Computed values

Crystal & Space group & Case & Method & Remark & Result \\
\hline
the gas-phase dissociative electron attachment e⁻ + TaS → Ta⁻ + S & - & - & CCSD(T)//ωB97X-D3(BJ) & not checked against measurements; some of this molecule's thresholds have a large triples correction; includes a large, rough spin-orbit shift; a ground state's spin is unsure; an atom's spin-orbit lowering may be too small & thermodynamic energy threshold E_thr at 0 K 5.50 eV \\
otherwise H-covered Si(001)-2×1 & - & reaction H2O(g) → OH* + H* (dissociative adsorption) at the two atoms of one dimer (bare Si and bare Si), 2.36 nm² cell & HSE06-D3(BJ)//r²SCAN+rVV10 & r2SCAN+rVV10 missed its lab check on barriers & E_a from the adsorbed state 0.29 eV; ΔE‡ measured from the infinitely separated reactants -0.46 eV; reverse barrier 2.19 eV \\
the gas-phase reaction Si(SiH3)F3 → Si(SiH3)F2 + F & - & - & a collision-limit estimate on CCSD(T)//PBE0-D3(BJ) & not checked against measurements & log10 k_∞ (s⁻¹), upper bound, 200 °C -55.6; log10 k_∞ (s⁻¹), upper bound, 300 °C -42.8; log10 k_∞ (s⁻¹), upper bound, 400 °C -33.7 \\
wurtzite Al0.67Sc0.33N with O on 12.5% of the anion sites and compensating vacancies on 4.17% of the cation sites & - & stress-free, one quasi-random Al30Sc16N42O6 cell, uniform polarization reversal through the layered hexagonal structure & LDA & - & P_s = ΔP/2 along the c axis 99.2 μC cm⁻² \\
Ru & No. 194 & hydrogen interstitial at a coherent twin boundary (CTB) lying on (10-12) & r2SCAN & - & Q_Bader(H), lowest-energy fault site -0.23 e; shortest interatomic distance from H at its lowest-energy position in the fault 1.912 Å; net atomic charge of H from Bader analysis, far from the fault -0.23 e; shortest interatomic distance to H at a site far from the fault 1.926 Å; relaxation volume at a bulk-like site far from the fault plane 2.1 Å³ \\
a-InGaZnO4 (cooling rate 3 K/ps) & - & O atom (bonded to 1 In, 1 Ga and 2 Zn at 1.98 to 2.22 Å), defect-free quenched configuration #7 & r2SCAN & such values missed their lab check; a learned potential made the glass & ¹⁷O C_Q 2.35 MHz; EFG tensor asymmetry 0.10 \\
gaseous ReCp(C2Me2)(CO)2 & - & C2Me2: 2-butyne & PBE0-D3(BJ) & - & dipole moment of the molecule, μ 4.39 D; HOMO energy, E_HOMO -5.36 eV; calculated E_LUMO − E_HOMO 4.91 eV; zero point energy 495.3 kJ mol⁻¹; S°_298 510 J/(mol K); harmonic frequency of the strongest IR band 2001 cm⁻¹ \\
single Mo adatom on W(110) with In in a quarter of its top layer & - & - & PBEsol & not checked against measurements; the added element's arrangement is assumed & minimum activation energy for surface diffusion by hopping 2.253 eV; exchange diffusion barrier with a surface atom 2.458 eV \\